As vacancy with 2 added H near the interface of Al2O3 on As-terminated GaAs(001), distance from interface 1 0.7 Å, within GaAs, upper (001) face ending in As and adjoining Al2O3
functional: DFT-r2SCAN
remark: one site in one model; includes a wider rearrangement of the stack; the defect moves or rebonds away from this site; not checked against measurements
binding energy (positive if bound) relative to 2 separate atoms of interstitial H 7.3 Å into the GaAs (Fermi level at mid-gap of GaAs): 3.71 eV
binding energy (positive if bound) relative to 2 separate atoms of interstitial H 7.3 Å into the GaAs (Fermi level at the CBM of GaAs): 3.61 eV